Simulation summary

Hf3Co4Ge2Si2 (C2/m), V substituting for Hf (6-fold site), 1 in 9; r²SCAN+SOC; density of states within about 0.4 eV of the Fermi energy 0.611 states/eV per atom
IrCoSi4 (P4/mmm, #123), neutral Co self-interstitial, 24-atom cell, from the pure elements; DFT (PBEsol); energy of formation -0.41 eV